DFT results

MnMo2N3 in P4/mmm
functional: r2SCAN meta-GGA
ΔEf: -0.25 eV atom⁻¹

SrNpF5 in Cc
functional: r2SCAN meta-GGA
ΔEf: -4.19 eV atom⁻¹

PH2Cl3 in P1
functional: r2SCAN+D3
ΔEf: -0.54 eV atom⁻¹

CsInSn2S6 in P-31m
functional: DFT (PBE)
ΔEf: -0.66 eV atom⁻¹

Mg2HfO4 in Fd-3m
functional: r2SCAN+U
ΔEf: -3.33 eV atom⁻¹

CaAlGeH in P4/nmm
functional: r2SCAN+rVV10
ΔEf: -0.55 eV atom⁻¹

V6SeS11 in Pm
functional: r2SCAN+rVV10
ΔEf: -1.03 eV atom⁻¹

BiRuTcO6 in P312
functional: r2SCAN meta-GGA
ΔEf: -1.36 eV atom⁻¹